First-principles data

Q: What does PBEsol give for AlInPO5 [P1]?
A: The E_form is -2.30 eV atom⁻¹.

Task: estimate the PBE result for La2PbS4 [I-42d].
Answer: a 8.834 angstrom and unit-cell edge length c 8.775 angstrom

Task: estimate the rev-vdW-DF2 result for Se substituting for B in NaPt3B [P6/mmm] (25% Se).
Answer: density of states N(E) averaged over approximately EF ± 0.4 eV 0.340 states/eV per atom

Q: What does rigid-ion Morse (force field) give for the (112̄0) face of aluminum(III) oxide [R3m] (9.1 Å thick)?
A: The specific surface energy is 2.47 J/m2.
In the lab, Al2O3 (phase not stated) shows a mean surface energy of 0.905 J/m² (polycrystal).

Task: estimate the MACE-MPA-0 (machine-learned potential) result for a neutral missing gold atom (VAu) in CoAuSi₄ [C2/m] ((101̄0) biaxial strain ε = -0.8% (indexed on the ordered crystal's axes), 24 atoms per cell, elemental reference states).
Answer: E_form 0.57 eV

Q: What does PBEsol give for neutral interstitial mercury (Hgᵢ) in HgBa₂CuO₄ [P4/mmm] (32-atom host supercell)?
A: The maximum host-atom displacement is 0.182 angstrom.

Task: estimate the PBEsol result for a neutral O vacancy (next to 1 Al and 2 Sc) in ScAl3O6 [Cm] (30-atom cell).
Answer: calculated largest Eg near the Fermi energy 1.795 eV and calculated HOMO-LUMO energy gap ΔEHL 1.169 eV

Q: What does GFN1-xTB (tight binding) give for indium replacing molybdenum (InMo) (next to 6 Se) in NbMoSSe₃ [P3m1] (1 out of 6) (remark: doubtful: it relaxed to a cell whose proportions differ from the given one's by over 8%)?
A: The density of states N(E) averaged over approximately EF ± 0.4 eV is 0.721 states/eV per atom.

Task: estimate the r2SCAN result for Au4NI [I-4m2].
Answer: V/N 20.0 Å³ per atom

Task: estimate the PBEsol result for VNbC₂ [P4/mmm] (remark: doubtful: it includes the strain energy of another functional's geometry).
Answer: E_form -0.49 eV atom⁻¹

Q: What does PBE give for TaMoN₂ [P3̄m1]?
A: The a is 2.896 angstrom and the unit-cell edge length c is 5.789 angstrom.

Q: What does PET-OMat-S (machine-learned potential) give for the (110) surface of AlGaAs2 [P4/mmm] (5.4 Å film)?
A: The specific surface energy is 0.22 J/m2.

Task: estimate the r2SCAN result for potassium replacing barium (KBa) in BaPtP [P2₁3] (1 out of 8).
Answer: density of states N(E) averaged over approximately EF ± 0.4 eV 0.367 states/eV per atom

Q: What does PBE give for the (010) face of Lu₂Sc₃N₅ [Immm] (4.6 Å thick)?
A: The average nearest-neighbour interatomic distance is 2.156 angstrom, the film thickness measured between the outermost atomic centers is 2.498 angstrom and the shortest interatomic contact is 2.123 angstrom.

Q: What does AM05 give for YTi₂Ga₄ [I4/mmm]?
A: The density of states N(E) averaged over approximately EF ± 0.4 eV is 0.769 states/eV per atom.

Task: estimate the MACE-MPA-0 (machine-learned potential) result for hafnium replacing scandium (HfSc) in B2 ScRu [Pm3̄m] (1 out of 16).
Answer: energy of substitution -0.91 eV